Calculated properties

PBE gives BaCaRu2O6 (Imm2) (on the lattice of BaSrRu2O6) a magnetic moment per atom of 0.40 μB/atom.
PBE gives MgO2Sn (P4mm) (remark: doubtful: it includes the strain energy of another functional's geometry) a formation energy per atom of -1.73 eV atom⁻¹.
MS2 predicts that an isolated sheet of InSbSe3 (remark: doubtful) has a CBM depth below vacuum of 4.48 eV.
r2SCAN predicts that cubic ReO3 (Pm-3m) (+2% uniaxial strain along [001], other dimensions held) has a ⟨v_F⟩ of 8.566 10⁵ m/s, an energy relative to the unstrained structure of 9.626 meV per atom and an applied uniaxial stress (σ > 0 for tension) of 11.73 GPa.